First-principles data

C7H19Cl2IrOP2 (Pc)
functional: r²SCAN+rVV10
energy above the hull (EAH): 44 meV/atom
cohesive energy E_c: 4.08 eV/atom
volumetric mass density: 2.12 g/cm^3
ΔH_f (incl. SOC): -0.375 eV/atom

MgHfZr2C (P4/mmm)
functional: r2SCAN
Hf quadrupolar coupling magnitude: 4573 MHz
position of the highest-frequency peak in the hafnium NQR spectrum: 980 MHz
Zr-site V_zz: -21.5 ×10²¹ V/m²
asymmetry parameter η of the Zr EFG tensor: 0.05
Zr quadrupolar coupling magnitude: 91.5 MHz
position of the highest-frequency peak in the zirconium NQR spectrum: 27.4 MHz

ScZnGe2 (I4/mmm)
functional: r2SCAN
wavelength at the reflectance minimum: 660 nm
reflectance at the dip: 55 %

L12 UTl3
functional: r2SCAN
average volume of uranium atoms by Bader partitioning: 24.4 Å^3
average volume of thallium atoms by Bader partitioning: 27.8 Å^3

Cu2Zn (Cmmm)
functional: r2SCAN
wavelength at the reflectance minimum: 460 nm
reflectance at the dip: 44 %

NaIn5Br6 (C2/m)
functional: r²SCAN+rVV10
electron effective mass: 0.46 mₑ

NiPt3Al4 (R3)
functional: r2SCAN
ε_2 at 3 eV excluding the intraband (Drude) term: 15
ε_2 at 5 eV excluding the intraband (Drude) term: 8.8

Ti2VRu (P4/mmm)
functional: r²SCAN with spin–orbit coupling
magnetocrystalline anisotropy energy per unit volume: 0.17 MJ/m³
magnetic anisotropy energy (MAE): 0.063 meV per magnetic atom

Na4Cd3PuO8 (R-3m)
functional: r2SCAN
magnetic moment on the plutonium atom: 2.15 μB

CrVO4 (P2/c)
functional: r²SCAN+U
valence-band separation E_v1 − E_v2 within the VBM spin channel: 0.12 eV

BaAl2Si2 (Pnma)
functional: r2SCAN
Ba 5d PDOS at E_F (states/eV/Ba atom): 0.065
Al 3p PDOS at E_F (states/eV/Al atom): 0.024
Si 3p PDOS at E_F (states/eV/Si atom): 0.10

BaY2MgO5 (Immm)
functional: r2SCAN
elastic tensor component C11: 270 GPa
elastic tensor component C12: 45.8 GPa
elastic tensor component C13: 106 GPa
elastic tensor component C22: 289 GPa
elastic tensor component C23: 63.4 GPa
elastic tensor component C33: 247 GPa